- Ba₂H₆NiO₆ (P2₁/c, No. 14): HSE06, on the structure from r2SCAN+U clamped-ion dielectric permittivity ε(∞) 2.99
- As₈Ga₇In (F-43m, No. 216): AMSET without the carriers' screening of phonons (r2SCAN's bands fitted to HSE06's, with spin-orbit coupling) AMSET hole drift mobility at T = 600 K 102 cm²/(V s), (S²σ)_max for hole doping (AMSET, T = 600 K) 39.0 μW/(cm K²), p-type Seebeck coefficient S (10¹⁹ cm⁻³, 600 K, AMSET) 364 μV K⁻¹, dimensionless figure of merit at 600 K, optimized over hole concentration, for an assumed phonon thermal conductivity 1.00, second-best-axis μ_p at 600 K computed with AMSET 102 cm²/(V s), inverse hole lifetime due to polar phonons in the impurity-free crystal at 600 K 31.4 per ps
- F₃MoNa₃O₃ (R3, No. 146): r2SCAN K_0 51 GPa
- Hg2ZnS3 (Cmc21): HSEsol calculated E_g 1.2 eV
- RuZr₃ (I-42m, No. 121), (210) facet: r2SCAN electron work function 3.8 eV
- NiO₃V (P-1, No. 2): r2SCAN+U, with HSE06's ε∞ top of the phonon spectrum at Γ with the LO–TO correction applied 835 1/cm, maximum principal refractive index n_max 2.53
- ClF₂N₃Sr₆ (P-3m1, No. 164): r2SCAN total magnetic moment per atom 0.0 Bohr magnetons per atom
- BaC₈N₈Pt₂Rb₂ (P4/mmm, No. 123): HSE06 calculated E_g 2.8 eV
- O₄VZr (P2/c, No. 13): Boltzmann equation in r2SCAN r2SCAN BTE coherent share of κ_lat at 300 K 5.76 %, average relative linewidth ⟨Γ/ω⟩ at 300 K from the r2SCAN phonon Boltzmann equation 1.79 %
- CdTe₄Y₅ (I4/m, No. 87), (310) facet: r2SCAN+rVV10 γ_surf 0.7 J m⁻²
- Cu2ZnSnS4 (Pmn21): r2SCAN D_calc 4.60 g/cm3, formation energy ΔE_cp relative to the most competing phases 10 meV atom⁻¹, energy of cohesion 3.61 eV/atom; vs lab value: Cu2ZnSnS4 (kesterite, I-4): density 4.564 g/cm³ (300 K, X-ray)
- Al₄PdTi₃ (P4/mmm, No. 123): r2SCAN formation enthalpy -0.6 eV/atom
- Al₂ErO₆Y (Pmc2₁, No. 26): r2SCAN D_calc 6.69 g/cm3, formation energy ΔE_cp relative to the most competing phases 1 meV atom⁻¹
- GeNTi₃ (Cmcm, No. 63): r2SCAN volume per atom 13 A^3/atom
- Bi₂ORa₄ (I4mm, No. 107): r2SCAN+rVV10 volume per atom 40 A^3/atom
- Pr2Cu7Al3 (P2/m): r2SCAN intrinsic resistivity at 300 K 19 uOhm cm